First-principles data

When a carbon vacancy in C₆H₃N₂SBr (space group P1̄) (Wyckoff position 2i (0.19, 0.26, 0.09), chemical potentials set by the decomposition products) is calculated with r²SCAN+rVV10 with HSE06 band edges (remark: further charges may be stable), the formation energy (charge 0, Fermi level at VBM) is 0.45 eV.
We ran r²SCAN+rVV10 on Ti₂PTe₂ (space group R3̄m) and found that its relaxation strain of the exfoliated layer is -0.2 %, its layer-to-layer distance in the crystal is 9.66 Å and its nearest atom-pair distance across the interlayer gap is 3.99 Å.
When a random solid solution of Gd₂Ti₀.₂₅Sn₁.₇₅O₇ (space group Fd3̄m) is calculated with r2SCAN meta-GGA, the volume is 12.9 Å³ per atom.
We ran r²SCAN+U on the (100) face of RbMnO₂ (space group P1̄) (terminated by Rb over Rb and Rb) and found that its magnetic moment within the atomic spheres of the uppermost Mn atoms is 3.22 Bohr magnetons.
When the (110) face of C15 LaMg₂ (space group Fd3̄m) (terminated by half a layer of Mg over LaMg) is calculated with r2SCAN meta-GGA, the azimuthally averaged tensile surface stress is 0.4 N/m.
When a complex of aluminum-site silicon and aluminum-site zirconium in alpha-aluminum(III) oxide (space group R3̄c) is calculated with HSE06 hybrid DFT (remark: some electrons of Si_Al–Zr_Al(-4) may be the host's own; some electrons of Si_Al(-3) may be the host's own), the pair binding energy (isolated defects minus complex) for n-type limit, E_F = E_c is 1.92 eV.
We ran HSE06 hybrid DFT on O vacancy in tetragonal YNbO4 (space group I41/a) (remark: further charges may be stable) and found that its (2+/+) double donor level above the valence band is 3.27 eV, its (2+/+) double donor level below the conduction band is 2.19 eV, its (+/0) donor level above the valence band is 4.06 eV and its donor ionization energy (+/0) is 1.40 eV.
When the (110) surface of Na3AlP2 (space group Ibam) (ending in half a plane of Na over Na, from the bulk band edges) is calculated with HSE06 hybrid DFT, the EA is 0.55 eV.